First-principles data

| compound | symmetry | case | functional | remark | result |
|---|---|---|---|---|---|
| tetragonal Sr₂ScSbO₆ | I4/m, #87 | - | r2SCAN | - | minimum optical phonon frequency ω_min at the Γ point (imaginary modes negative) -47.41 cm-1; ⟨ε_∞⟩ 3.893; direction-averaged n(0) 1.973; birefringence n_∥ − n_⊥ relative to the optic axis 0.020 |
| cubic Co₂LiSn | Fm3̄m, #225 | - | HSE06 | doubtful: a missing or small moment may come from starting with too little spin, or none | minimum optical phonon frequency ω_min at the Γ point (imaginary modes negative) 232.6 cm-1 |
| monoclinic Ga₂AlTe₃ | C2/m, #12 | +1.2% uniaxial strain along [010] | r²SCAN+D3(BJ) | - | minimum optical phonon frequency ω_min at the Γ point (imaginary modes negative) 42.04 cm-1 |
| orthorhombic Si₃CSn₂ | Imm2, #44 | +1.5% biaxial strain in the (100) plane | PET-OMAD-S (machine-learned potential) | - | minimum optical phonon frequency ω_min at the Γ point (imaginary modes negative) 46.95 cm-1 |
| orthorhombic Fe₅Pt | Cmmm, #65 | - | r2SCAN | - | minimum optical phonon frequency ω_min at the Γ point (imaginary modes negative) 133.4 cm-1 |
| tetragonal Pd₄S | P4̄2₁c, #114 | - | HSE03 | - | minimum optical phonon frequency ω_min at the Γ point (imaginary modes negative) 37.92 cm-1 |
| cubic NaSrAlH₆ | F4̄3m, #216 | - | r²SCAN+D4 | - | minimum optical phonon frequency ω_min at the Γ point (imaginary modes negative) 128.7 cm-1; ⟨ε_∞⟩ 3.590; direction-averaged n(0) 1.895; birefringence n_∥ − n_⊥ relative to the optic axis 0.000 |
| trigonal In₂Au₂Pd | P3̄m1, #164 | - | MACE-MPA-0 (machine-learned potential) | - | minimum optical phonon frequency ω_min at the Γ point (imaginary modes negative) 37.76 cm-1 |
| Al4P3N | R3m | - | r2SCAN | - | minimum optical phonon frequency ω_min at the Γ point (imaginary modes negative) 89.02 cm-1 |
| monoclinic Cd₃Sn₃Se₂Te₄ | C2/m, #12 | on the lattice of Pb3Sn3Se2Te4 | r2SCAN | - | minimum optical phonon frequency ω_min at the Γ point (imaginary modes negative) -89.56 cm-1 |
| orthorhombic SbH | Ama2, #40 | - | vdW-DF2 | doubtful: it relaxed to a cell whose proportions differ from the given one's by over 8% | minimum optical phonon frequency ω_min at the Γ point (imaginary modes negative) 34.35 cm-1 |
| rhombohedral Al₅P₃As₂ | R3m, #160 | - | PBEsol | - | minimum optical phonon frequency ω_min at the Γ point (imaginary modes negative) 54.68 cm-1; ⟨ε_∞⟩ 8.788; direction-averaged lattice contribution to the thermal conductivity at 300 K 41.72 W/(m·K); lattice thermal conductivity perpendicular to the c axis at 300 K 49.45 W/(m·K); mean phonon thermal conductivity κ_ph at 300 K, excluding phonon-isotope scattering 41.72 W/(m·K); direction-averaged n(0) 2.965 |